First-principles data

The reaction O-H* + HfCl4 → O-HfCl3* + HCl at a full inhibitor layer of bis(dimethylamino)dimethylsilane (bound by SiMe2(NMe2)2 + H* → SiC4H12N* + C2H7N; 2.1 per nm²) on amorphous SiO2 surface with an OH density of 4.1 nm⁻² (1.45 nm² periodic slab, gas held at 10 Pa) was studied in transition-state theory on rev-vdW-DF2//r2SCAN+rVV10 (remark: not checked against measurements; one patch of a glass that a learned potential made; the slab has a lower form; with estimated vibrations), where its Arrhenius activation energy of desorption of the gaseous product (250 °C) equals 0.29 eV and its log10 of the rate constant of desorption of the gaseous product in s⁻¹ (250 °C) equals 12.8.